Simulation summary

Within HSE06 on r2SCAN geometries, a Zn atom (bonded to 4 O; 3.79 Å from the defect) at an O vacancy holding one H (charge -1; as H on metal; the missing O was bonded to 4 Zn; nearest metals Zn at 1.9 Å, Zn at 2.0 Å, Zn at 2.1 Å, Zn at 2.2 Å and Zn at 3.4 Å) in amorphous Ga-Zn oxide (Ga:Zn = 1:5) (remark: such values missed their lab check; a learned potential made the glass; it may ionize in a larger cell; metals trap two of the electrons, and in HSE06 such forms are almost never as stable as charge +1) is found to have a nuclear quadrupole coupling constant C_Q of ⁶⁷Zn of -10.8 MHz.
Within LAK on r2SCAN geometries, a Zn atom (bonded to 5 O; 3.99 Å from the defect) at an O vacancy (charge 0; the missing O was bonded to 1 Ga and 3 Zn; nearest metals Zn at 1.4 Å, Ga at 1.7 Å, Zn at 1.9 Å, Zn at 2.4 Å and Zn at 3.4 Å) in amorphous oxide of Ga and Zn in the atomic ratio 1:2 (remark: such values missed their lab check; a learned potential made the glass) is found to have a nuclear quadrupole coupling constant C_Q of ⁶⁷Zn of -15.2 MHz.
Within DFT (r2SCAN), a Zn atom (bonded to 4 O; to 5 O without the defect; 2.08 Å from the defect) at an O vacancy (charge 0; the missing O was bonded to 4 Zn; nearest metals Zn at 1.7 Å, Zn at 1.8 Å, Zn at 1.9 Å, Zn at 2.1 Å and Zn at 3.2 Å) in amorphous oxide of In and Zn in the atomic ratio 1:5 (remark: such values missed their lab check; a learned potential made the glass; it may ionize in a larger cell) is found to have a nuclear quadrupole coupling constant C_Q of ⁶⁷Zn of -8.7 MHz and a quadrupolar asymmetry parameter ηQ of 0.48.
Within DFT (r2SCAN), a Zn atom (neighbours O at 1.99, 2.03, 2.03 and 2.06 Å; nearest metal Zn at 2.78 Å; 2.34 Å from the defect) at interstitial H (charge +1; as a hydroxyl; nearest metals Zn at 2.3 Å, Zn at 2.4 Å, Zn at 2.5 Å, Zn at 2.8 Å and In at 3.3 Å) in amorphous oxide of In and Zn in the atomic ratio 1:3 (remark: such values missed their lab check; a learned potential made the glass; includes a lasting rearrangement of the glass) is found to have a nuclear quadrupole coupling constant C_Q of ⁶⁷Zn of -10.8 MHz and a quadrupolar asymmetry parameter ηQ of 0.77.